DFT results

compound; space group; case; experiment; theory; remark; result
BaSr intermetallic; Cmmm, No. 65; (010) surface plane, 13.4 Å thin film; -; DFT (PBE); -; work function 2.56 eV
4H-SnS2; P63mc, No. 186; -; SnS2 (CdI2 type (C6), P-3m1): smallest direct gap = 2.88 eV (direct transition, optical absorption); DFT (LDA); -; calculated smallest direct gap 1.224 eV
α-HGaO2; Pnma; (010) surface, 4.5 Å film; -; DFT (LDA); -; electron affinity 6.11 eV
lutetium tantalum oxide (LuTaO4); P2/c, No. 13; (001) surface plane, 5.2 Å thin film; -; PBE+rVV10L; -; ionization potential 6.77 eV
RuAg2 intermetallic; Fm-3m, No. 225; (111) surface plane, 10.8 Å thin film; -; DFT (PBE); -; work function 4.79 eV
MoReS2Te2(110) slab; Imm2, No. 44; 10.0 Å thin film; -; r2SCAN+rVV10; -; electron affinity 4.57 eV
Nb3AsP2; Imm2; -; -; PET-OMat-S (machine-learned potential); without LO-TO splitting; highest zone-center phonon 395 cm-1
galena (PbS); Fm-3m; (001) surface, 18.0 Å film; PbS (Fm-3m): electron affinity = 4.6 eV (300 K); hybrid DFT (HSE06); -; electron affinity 3.19 eV